{"compound": "NbNi₃", "space_group": "P6₃/mmc", "method": "DFT-r2SCAN", "300 K lattice-scattering resistivity in the basal plane [micro-ohm cm]": 25.45, "c-axis electron-phonon resistivity at room temperature [micro-ohm cm]": 33.57, "electron-phonon coupling strength λ": 0.323, "mean free path l_e of conduction electrons at room temperature [nm]": 7.943}